Relaxed structures from a DFT study of an Al vacancy near the interface of pseudomorphic Al0.25Ga0.75N on GaN(0001)

They can include metastable forms and reference structures, such as a clean host or a free molecule. Learned potentials proposed many of the starting structures, and made any amorphous part.

A periodic cell (Al39Ga280N320, charge -1, net moment 2 μB), relaxed in HSE06:
639
Lattice="12.7344 11.0283 0 -12.7344 11.0283 0 0 0 25.7721" pbc="T T T"
N -0.001 1.841 0.716
N -4.778 4.593 0.714
N -1.591 4.593 0.715
N 1.586 4.595 0.715
N 4.764 4.602 0.721
N -6.368 7.349 0.668
N -3.183 7.351 0.715
N 0 7.352 0.669
N 3.181 7.358 0.715
N 6.366 7.356 0.674
N -11.142 10.107 0.715
N -7.964 10.101 0.714
N -4.773 10.102 0.711
N -1.593 10.106 0.714
N 1.593 10.109 0.715
N 4.773 10.11 0.715
N 7.96 10.111 0.716
N 11.141 10.111 0.716
N -9.555 12.865 0.674
N -6.369 12.856 0.712
N -3.182 12.864 0.67
N 0.001 12.867 0.715
N 3.184 12.866 0.67
N 6.367 12.87 0.715
N 9.55 12.868 0.671
N -4.768 15.63 0.712
N -1.586 15.623 0.712
N 1.591 15.621 0.715
N 4.777 15.621 0.714
N -3.18 18.388 0.714
N 0 18.381 0.669
N 3.182 18.379 0.715
Ga -3.185 3.671 1.337
Ga 3.178 3.667 1.339
Ga -4.781 6.436 1.335
Ga -1.587 6.436 1.336
Ga 1.586 6.437 1.336
Ga 4.779 6.442 1.339
Ga -9.552 9.187 1.347
Ga -6.367 9.183 1.331
Ga -3.184 9.189 1.346
Ga -0.001 9.185 1.335
Ga 3.183 9.194 1.35
Ga 6.367 9.188 1.337
Ga 9.552 9.192 1.349
Ga -11.14 11.948 1.337
Ga -7.965 11.944 1.331
Ga -4.769 11.946 1.328
Ga -1.598 11.949 1.333
Ga 1.595 11.951 1.335
Ga 4.77 11.952 1.336
Ga 7.963 11.952 1.337
Ga 11.137 11.951 1.337
Ga -6.364 14.702 1.325
Ga -3.181 14.698 1.328
Ga -0.001 14.704 1.346
Ga 3.184 14.699 1.336
Ga 6.367 14.705 1.349
Ga -4.777 17.467 1.332
Ga -1.587 17.464 1.332
Ga 1.585 17.463 1.335
Ga 4.78 17.464 1.335
Ga -0.001 20.212 1.335
Ga -0.002 3.676 1.35
N -3.184 3.675 3.295
N -0.001 3.676 3.304
N 3.181 3.673 3.296
N -4.778 6.434 3.294
N -1.59 6.434 3.295
N 1.589 6.434 3.295
N 4.776 6.436 3.296
N -9.553 9.189 3.303
N -6.368 9.187 3.293
N -3.184 9.189 3.301
N 0 9.188 3.294
N 3.183 9.191 3.303
N 6.366 9.19 3.296
N 9.55 9.192 3.303
N -11.143 11.948 3.296
N -7.963 11.946 3.293
N -4.773 11.947 3.291
N -1.593 11.947 3.293
N 1.594 11.948 3.295
N 4.773 11.949 3.295
N 7.96 11.95 3.296
N 11.14 11.949 3.296
N -6.368 14.704 3.289
N -3.183 14.702 3.291
N 0 14.704 3.302
N 3.183 14.702 3.295
N 6.367 14.705 3.303
N -4.778 17.465 3.293
N -1.59 17.463 3.293
N 1.589 17.462 3.295
N 4.777 17.462 3.294
N -0.001 20.216 3.295
Ga -0.001 1.837 3.931
Ga -4.775 4.596 3.93
Ga -1.594 4.596 3.931
Ga 1.592 4.596 3.931
Ga 4.776 4.594 3.924
Ga -6.368 7.352 3.932
Ga -3.184 7.351 3.929
Ga -0.001 7.353 3.933
Ga 3.183 7.352 3.931
Ga 6.368 7.353 3.932
Ga -11.145 10.109 3.93
Ga -7.959 10.109 3.927
Ga -4.777 10.11 3.926
Ga -1.592 10.11 3.928
Ga 1.59 10.11 3.93
Ga 4.776 10.111 3.931
Ga 7.958 10.111 3.93
Ga 11.143 10.11 3.93
Ga -9.551 12.865 3.932
Ga -6.368 12.866 3.921
Ga -3.185 12.866 3.928
Ga -0.001 12.865 3.928
Ga 3.183 12.867 3.934
Ga 6.366 12.866 3.931
Ga 9.55 12.867 3.934
Ga -4.776 15.623 3.921
Ga -1.594 15.624 3.927
Ga 1.591 15.623 3.929
Ga 4.774 15.624 3.93
Ga -3.184 18.38 3.928
Ga -0.001 18.38 3.932
Ga 3.182 18.379 3.929
N -0.001 1.838 5.888
N -4.776 4.595 5.888
N -1.593 4.596 5.888
N 1.591 4.596 5.888
N 4.774 4.595 5.883
N -6.368 7.352 5.888
N -3.184 7.352 5.887
N -0.001 7.352 5.889
N 3.182 7.352 5.888
N 6.366 7.353 5.888
N -11.144 10.109 5.887
N -7.96 10.109 5.886
N -4.777 10.109 5.885
N -1.592 10.109 5.886
N 1.59 10.11 5.888
N 4.775 10.11 5.888
N 7.958 10.11 5.888
N 11.142 10.11 5.888
N -9.552 12.866 5.888
N -6.368 12.866 5.881
N -3.184 12.866 5.886
N -0.001 12.866 5.886
N 3.183 12.866 5.89
N 6.366 12.866 5.888
N 9.55 12.867 5.89
N -4.776 15.624 5.881
N -1.593 15.624 5.885
N 1.591 15.623 5.887
N 4.774 15.624 5.888
N -3.184 18.381 5.886
N -0.001 18.381 5.888
N 3.183 18.38 5.887
Ga -3.185 3.677 6.524
Ga -0.001 3.676 6.524
Ga 3.184 3.676 6.521
Ga -4.776 6.433 6.523
Ga -1.593 6.433 6.523
Ga 1.591 6.433 6.524
Ga 4.774 6.432 6.521
Ga -9.551 9.19 6.522
Ga -6.368 9.191 6.521
Ga -3.185 9.191 6.521
Ga -0.001 9.191 6.523
Ga 3.183 9.191 6.523
Ga 6.366 9.191 6.523
Ga 9.55 9.19 6.522
Ga -11.144 11.947 6.523
Ga -7.958 11.947 6.52
Ga -4.777 11.947 6.519
Ga -1.593 11.947 6.521
Ga 1.59 11.947 6.523
Ga 4.775 11.948 6.524
Ga 7.958 11.947 6.524
Ga 11.142 11.947 6.524
Ga -6.368 14.704 6.518
Ga -3.185 14.705 6.519
Ga -0.001 14.704 6.521
Ga 3.182 14.705 6.523
Ga 6.366 14.705 6.524
Ga -4.776 17.46 6.52
Ga -1.593 17.461 6.521
Ga 1.591 17.461 6.523
Ga 4.774 17.461 6.523
Ga -0.001 20.219 6.523
N -3.185 3.677 8.48
N -0.001 3.676 8.481
N 3.183 3.677 8.476
N -4.776 6.433 8.479
N -1.593 6.433 8.479
N 1.591 6.433 8.479
N 4.774 6.433 8.476
N -9.552 9.19 8.48
N -6.368 9.19 8.477
N -3.185 9.19 8.479
N -0.001 9.191 8.478
N 3.182 9.191 8.481
N 6.366 9.191 8.478
N 9.55 9.191 8.48
N -11.144 11.947 8.478
N -7.96 11.947 8.476
N -4.777 11.947 8.475
N -1.593 11.947 8.477
N 1.591 11.947 8.479
N 4.775 11.948 8.479
N 7.958 11.948 8.479
N 11.141 11.947 8.479
N -6.368 14.704 8.476
N -3.185 14.705 8.475
N -0.001 14.704 8.48
N 3.183 14.705 8.479
N 6.366 14.705 8.482
N -4.776 17.461 8.476
N -1.593 17.461 8.477
N 1.591 17.461 8.478
N 4.774 17.461 8.479
N -0.001 20.219 8.478
Ga -0.001 1.837 9.116
Ga -4.775 4.597 9.117
Ga -1.594 4.596 9.117
Ga 1.593 4.596 9.116
Ga 4.774 4.596 9.114
Ga -6.368 7.353 9.114
Ga -3.185 7.352 9.116
Ga -0.001 7.353 9.114
Ga 3.183 7.351 9.116
Ga 6.366 7.352 9.112
Ga -11.145 10.11 9.116
Ga -7.959 10.11 9.114
Ga -4.778 10.111 9.114
Ga -1.592 10.11 9.115
Ga 1.589 10.11 9.116
Ga 4.775 10.11 9.116
Ga 7.957 10.11 9.116
Ga 11.143 10.11 9.116
Ga -9.551 12.866 9.112
Ga -6.368 12.865 9.113
Ga -3.185 12.867 9.111
Ga -0.002 12.865 9.115
Ga 3.182 12.867 9.114
Ga 6.366 12.865 9.117
Ga 9.55 12.867 9.114
Ga -4.775 15.624 9.113
Ga -1.595 15.624 9.114
Ga 1.591 15.624 9.116
Ga 4.773 15.625 9.117
Ga -3.185 18.379 9.114
Ga -0.001 18.38 9.113
Ga 3.182 18.379 9.116
N -0.001 1.836 11.072
N -4.774 4.597 11.073
N -1.595 4.597 11.073
N 1.593 4.597 11.072
N 4.772 4.597 11.069
N -3.185 7.35 11.072
N 3.183 7.35 11.072
N -6.369 7.352 11.066
N -0.001 7.353 11.067
N 6.366 7.353 11.065
N -11.146 10.11 11.071
N -7.958 10.111 11.07
N -4.779 10.111 11.07
N -1.591 10.111 11.071
N 1.588 10.111 11.072
N 4.776 10.111 11.072
N 7.956 10.111 11.072
N 11.144 10.111 11.072
N -9.552 12.866 11.065
N -6.368 12.864 11.068
N -3.185 12.866 11.063
N -0.001 12.864 11.071
N 3.182 12.867 11.068
N 6.366 12.864 11.073
N 9.55 12.867 11.068
N -4.774 15.625 11.068
N -1.595 15.625 11.069
N 1.593 15.625 11.072
N 4.772 15.625 11.073
N -3.185 18.378 11.07
N -0.001 18.381 11.066
N 3.182 18.378 11.072
Ga -3.185 3.674 11.713
Ga -0.001 3.676 11.7
Ga 3.183 3.674 11.711
Ga -4.779 6.436 11.713
Ga -1.591 6.435 11.713
Ga 1.589 6.435 11.711
Ga 4.777 6.434 11.711
Ga -9.552 9.191 11.7
Ga -6.368 9.189 11.711
Ga -3.185 9.191 11.7
Ga -0.002 9.189 11.713
Ga 3.182 9.191 11.7
Ga 6.366 9.188 11.71
Ga 9.55 9.19 11.7
Ga -11.142 11.948 11.711
Ga -7.961 11.949 11.71
Ga -4.775 11.949 11.71
Ga -1.596 11.949 11.711
Ga 1.592 11.949 11.712
Ga 4.772 11.949 11.713
Ga 7.96 11.949 11.712
Ga 11.14 11.948 11.712
Ga -6.368 14.704 11.698
Ga -3.185 14.702 11.71
Ga -0.002 14.705 11.7
Ga 3.182 14.703 11.713
Ga 6.366 14.705 11.701
Ga -4.778 17.462 11.71
Ga -1.591 17.462 11.711
Ga 1.588 17.463 11.712
Ga 4.776 17.464 11.713
Ga -0.001 20.216 11.712
N -0.002 3.676 13.646
N -9.552 9.19 13.646
N -3.185 9.191 13.646
N 3.182 9.191 13.647
N 9.549 9.191 13.646
N -6.368 14.704 13.642
N -0.002 14.705 13.646
N 6.366 14.705 13.648
N -3.185 3.642 13.672
N 3.183 3.642 13.669
N -4.807 6.452 13.672
N -1.563 6.451 13.672
N 1.56 6.451 13.67
N 4.804 6.45 13.669
N -6.368 9.156 13.669
N -0.002 9.156 13.671
N 6.366 9.157 13.668
N -11.115 11.964 13.668
N -7.99 11.964 13.666
N -4.747 11.965 13.666
N -1.623 11.965 13.668
N 1.62 11.965 13.671
N 4.744 11.966 13.671
N 7.988 11.966 13.671
N 11.111 11.965 13.671
N -3.185 14.67 13.666
N 3.182 14.67 13.671
N -4.806 17.479 13.666
N -1.563 17.479 13.668
N 1.56 17.479 13.671
N 4.804 17.48 13.671
N -0.002 20.183 13.671
Ga 0 1.84 14.29
Ga -4.779 4.596 14.291
Ga -1.591 4.595 14.29
Ga 1.589 4.595 14.288
Ga 4.779 4.593 14.291
Al -6.369 7.355 14.277
Ga -3.185 7.356 14.291
Al -0.001 7.353 14.276
Ga 3.183 7.354 14.288
Al 6.367 7.352 14.273
Ga -11.142 10.108 14.29
Ga -7.961 10.109 14.291
Ga -4.776 10.11 14.291
Ga -1.596 10.11 14.291
Ga 1.592 10.109 14.291
Ga 4.773 10.109 14.29
Ga 7.96 10.108 14.29
Ga 11.139 10.108 14.29
Al -9.551 12.865 14.273
Ga -6.368 12.869 14.291
Al -3.186 12.867 14.275
Ga -0.003 12.869 14.291
Al 3.181 12.867 14.276
Ga 6.366 12.869 14.29
Al 9.55 12.867 14.276
Ga -4.779 15.622 14.291
Ga -1.594 15.622 14.291
Ga 1.587 15.623 14.291
Ga 4.775 15.624 14.291
Ga -3.185 18.381 14.291
Al -0.003 18.38 14.277
Ga 3.181 18.383 14.291
N -0.002 1.873 16.244
N -4.807 4.579 16.245
N -1.563 4.579 16.245
N 1.559 4.579 16.242
N 4.806 4.577 16.245
N -6.369 7.354 16.17
N -3.185 7.388 16.245
N 0 7.353 16.17
N 3.181 7.389 16.242
N 6.367 7.356 16.161
N -11.115 10.091 16.244
N -7.991 10.091 16.241
N -4.747 10.091 16.242
N -1.624 10.092 16.244
N 1.621 10.093 16.245
N 4.744 10.093 16.244
N 7.988 10.093 16.243
N 11.11 10.092 16.244
N -9.554 12.864 16.162
N -6.368 12.901 16.238
N -3.185 12.866 16.162
N -0.002 12.902 16.244
N 3.182 12.867 16.17
N 6.366 12.903 16.245
N 9.549 12.868 16.169
N -4.807 15.606 16.238
N -1.564 15.606 16.241
N 1.559 15.606 16.244
N 4.804 15.607 16.245
N -3.185 18.416 16.241
N -0.003 18.38 16.17
N 3.181 18.415 16.244
Ga -3.185 3.669 16.85
Al -0.001 3.676 16.845
Ga 3.182 3.663 16.843
Ga 4.785 6.441 16.843
Al -9.551 9.191 16.848
Al -3.187 9.194 16.849
Al 3.182 9.192 16.846
Al 9.549 9.188 16.847
Al -0.006 14.705 16.849
Al 6.365 14.706 16.846
Ga -4.785 6.441 16.852
Ga -1.586 6.439 16.851
Ga 1.585 6.437 16.851
Ga -6.369 9.187 16.856
Ga -0.003 9.184 16.852
Ga 6.367 9.181 16.85
Ga -11.135 11.95 16.85
Ga -7.965 11.953 16.857
Ga -4.77 11.955 16.859
Ga -1.606 11.954 16.853
Ga 1.595 11.954 16.851
Ga 4.766 11.952 16.85
Ga 7.965 11.952 16.85
Ga 11.134 11.951 16.85
Al -6.361 14.7 16.857
Ga -3.188 14.695 16.859
Ga 3.181 14.697 16.851
Ga -4.784 17.462 16.856
Ga -1.59 17.463 16.856
Ga 1.581 17.466 16.852
Ga 4.781 17.468 16.852
Ga -0.002 20.208 16.852
N -0.002 3.676 18.736
N -9.555 9.187 18.736
N -3.184 9.189 18.737
N 3.183 9.194 18.737
N 9.55 9.194 18.736
N -6.363 14.701 18.742
N -0.002 14.704 18.737
N 6.366 14.707 18.737
N -3.185 3.641 18.806
N 3.176 3.632 18.793
N -4.809 6.453 18.807
N -1.559 6.452 18.807
N 1.561 6.451 18.808
N 4.81 6.461 18.793
N -6.369 9.155 18.808
N 0.001 9.152 18.807
N 6.366 9.16 18.805
N -11.117 11.962 18.805
N -8.004 11.964 18.794
N -4.738 11.966 18.796
N -1.622 11.963 18.807
N 1.624 11.967 18.806
N 4.742 11.969 18.806
N 7.99 11.97 18.806
N 11.107 11.968 18.806
N -3.183 14.66 18.796
N 3.183 14.668 18.806
N -4.814 17.491 18.794
N -1.565 17.478 18.808
N 1.555 17.478 18.806
N 4.806 17.481 18.807
N -0.005 20.179 18.806
Ga -0.001 1.845 19.411
Ga -4.784 4.595 19.411
Ga -1.585 4.592 19.41
Ga 1.588 4.587 19.409
Ga 4.8 4.581 19.366
Al -6.369 7.358 19.412
Ga -3.184 7.364 19.413
Al 0.002 7.352 19.411
Ga 3.189 7.361 19.409
Al 6.373 7.354 19.407
Ga -11.138 10.101 19.411
Ga -7.968 10.114 19.422
Ga -4.771 10.118 19.425
Ga -1.602 10.107 19.413
Ga 1.597 10.107 19.41
Ga 4.769 10.108 19.411
Ga 7.967 10.107 19.41
Ga 11.133 10.105 19.412
Al -9.549 12.859 19.407
Al -3.191 12.869 19.415
Ga -0.005 12.876 19.413
Al 3.182 12.868 19.41
Ga 6.366 12.877 19.411
Al 9.55 12.869 19.41
Ga -1.6 15.613 19.425
Ga 1.579 15.618 19.413
Ga 4.78 15.622 19.412
Ga -3.194 18.384 19.422
Al -0.008 18.376 19.412
Ga 3.179 18.388 19.413
Ga -6.37 12.877 19.481
Ga -4.788 15.618 19.481
N 4.536 4.734 21.276
N -6.368 7.345 21.301
N 0.002 7.351 21.301
N 6.374 7.375 21.299
N -6.387 12.72 21.344
N -9.566 12.849 21.299
N -3.179 12.862 21.302
N 3.185 12.867 21.3
N 9.55 12.872 21.3
N -4.662 15.712 21.345
N 0 18.379 21.301
N -0.003 1.876 21.37
N -4.809 4.577 21.369
N -1.565 4.574 21.369
N 1.537 4.576 21.369
N -3.176 7.378 21.371
N 3.174 7.412 21.369
N -8.02 10.044 21.372
N -11.12 10.081 21.37
N -4.724 10.058 21.374
N -1.619 10.086 21.371
N 1.623 10.097 21.369
N 4.744 10.099 21.371
N 7.994 10.106 21.37
N 11.115 10.107 21.37
N 0.003 12.899 21.371
N 6.366 12.908 21.369
N -1.526 15.602 21.374
N 1.568 15.597 21.37
N 4.81 15.604 21.369
N 3.173 18.4 21.37
N -3.161 18.465 21.372
Ga 3.137 3.62 21.988
Ga -3.188 3.67 21.972
Al -0.012 3.673 21.973
Ga -4.783 6.44 21.97
Ga -1.581 6.434 21.972
Ga 1.588 6.437 21.97
Ga 4.799 6.502 21.988
Al -9.563 9.171 21.974
Ga -6.368 9.19 21.961
Al -3.179 9.182 21.973
Ga 0.001 9.183 21.971
Al 3.181 9.206 21.973
Ga 6.375 9.193 21.971
Al 9.558 9.208 21.974
Ga -11.14 11.938 21.971
Ga -7.95 11.936 21.961
Ga -4.796 11.966 21.957
Ga -1.61 11.956 21.969
Ga 1.596 11.955 21.972
Ga 4.768 11.957 21.972
Ga 7.966 11.959 21.972
Ga 11.135 11.958 21.973
Ga -3.214 14.71 21.957
Al 0.005 14.701 21.973
Ga 3.187 14.696 21.972
Al 6.367 14.708 21.973
Ga -4.764 17.458 21.962
Ga -1.596 17.459 21.961
Ga 1.576 17.456 21.971
Ga 4.781 17.467 21.97
Ga -0.007 20.205 21.971
N -3.186 3.638 23.931
N 3.17 3.629 23.935
N -0.006 3.675 23.869
N -1.554 6.45 23.931
N -4.809 6.452 23.931
N 1.559 6.453 23.93
N 4.809 6.468 23.935
N -6.368 9.146 23.928
N 0.003 9.149 23.931
N -9.562 9.179 23.871
N -3.176 9.181 23.87
N 3.184 9.197 23.869
N 6.367 9.158 23.933
N 9.552 9.205 23.872
N -8.01 11.948 23.936
N -11.114 11.963 23.933
N -4.731 11.953 23.933
N -1.623 11.964 23.932
N 1.628 11.968 23.931
N 4.742 11.97 23.931
N 7.992 11.973 23.932
N 11.107 11.972 23.932
N -3.169 14.661 23.934
N 0.008 14.7 23.871
N 3.187 14.664 23.932
N 6.367 14.706 23.868
N -4.803 17.504 23.936
N -1.558 17.482 23.929
N 1.554 17.476 23.932
N 4.808 17.479 23.931
N -0.005 20.178 23.932
N -6.372 14.706 24.15
Ga -0.001 1.841 24.532
Ga -4.781 4.594 24.531
Ga -1.59 4.592 24.532
Ga 1.576 4.593 24.533
Ga 4.732 4.62 24.532
Al -6.368 7.353 24.536
Ga -3.182 7.354 24.531
Al 0 7.353 24.539
Ga 3.178 7.369 24.533
Al 6.377 7.359 24.545
Ga -11.142 10.102 24.531
Ga -7.97 10.094 24.525
Ga -4.768 10.1 24.521
Ga -1.596 10.107 24.529
Ga 1.595 10.111 24.531
Ga 4.773 10.111 24.531
Ga 7.964 10.112 24.532
Ga 11.139 10.111 24.532
Ga -6.369 12.813 24.504
Al -9.551 12.854 24.544
Al -3.185 12.866 24.534
Ga -0.002 12.87 24.529
Al 3.183 12.867 24.541
Ga 6.367 12.874 24.532
Al 9.55 12.869 24.541
Ga -1.582 15.619 24.522
Ga 1.588 15.618 24.532
Ga 4.78 15.621 24.531
Ga -4.732 15.65 24.504
Ga -3.178 18.396 24.525
Al -0.004 18.378 24.537
Ga 3.179 18.379 24.531
